[HSEsol] Cu2BrI [Pmc21], on the lattice of Cu2ClI: calculated energy band gap = 2.3 eV